hexagonal P1 Te1 Y2 (space group P63/mmc); OFR2; density of states within about 0.4 eV of the Fermi level 0.388 states/eV per atom